DFT results

Within LAK on r²SCAN geometries, an In atom (neighbours O at 2.01, 2.06, 2.14, 2.26, 2.36 and 2.51 Å; nearest metal Ga at 3.01 Å; 5.23 Å from the defect) at an O vacancy (charge +1; the missing O was bonded to 2 Ga and 1 Zn; nearest metals Ga at 1.8 Å, Ga at 2.0 Å, Zn at 2.5 Å, Zn at 3.1 Å and In at 3.3 Å) in melt-quenched amorphous InGaZnO4 (quench rate 270 K/ps) (remark: a learned potential made the glass; this form is never the stable one in HSE06) is found to have a net s spin on the atom (in its PAW sphere) of 0.001 electrons, a net p spin on the atom (in its PAW sphere) of 0.001 electrons and a net d spin on the atom (in its PAW sphere) of 0.000 electrons. Within r²SCAN-D4/SMD//B3LYP-D4, the aqueous cleavage of the Ge-N bond of Ge(OH)3-NHGeH3 (a cluster model of germanium oxynitride) by acid hydrolysis with H3O⁺ (3 further explicit waters, etchant at 1 mol/L, associative path) (remark: this method missed its lab check; the change with temperature is unreliable) is found to have a log10 of the Eyring rate per bond in s⁻¹ (80 °C, 1 mol/L of etchant) of 6.6 and a log10 of the Eyring rate per bond in s⁻¹ (160 °C, 1 mol/L of etchant) of 6.5. Within r²SCAN+rVV10, Hf(MeCp)2Me(OMe) adsorbed on bare Ru(0001) (coverage 0.63 per nm², intact) (remark: partly dissociated, with a bond stretched by over 18%; at best metastable, as a reacted form is lower in r2SCAN+rVV10) is found to have a net Bader charge on the adsorbate of -0.10 e and a work function change on adsorption of -1.47 eV. polar orthorhombic (Pca21) ZrO2 with Ge on 6.25% of the cation sites, with the dopants filling adjacent cation planes in turn, normal to the polar phase's c axis (stress-free, Zr30Ge2O64 cell) was studied in r²SCAN+rVV10 (remark: not checked against measurements), where its mean optical permittivity equals 4.99.